DFT results

With GGA-PBE, we obtain for beta-GaAlO₃ (100) in C2/m (film thickness 6.0 Å) a surface energy γ of 0.38 J/m².
With GGA-PBE, we obtain for CdHgSSe (112̄0) in R3m (film thickness 6.3 Å) a surface energy γ of 0.33 J/m².
Calculations on ordered In₀.₅Ga₀.₅Sb (010) in Cm (film thickness 8.6 Å) with PET-OMat-S (machine-learned potential) yield a surface energy γ of 0.25 J/m².
Calculations on intermetallic NiFe (112̄0) in R3̄m (film thickness 7.5 Å) with MACE-MPA-0 (machine-learned potential) yield a surface energy γ of 2.49 J/m².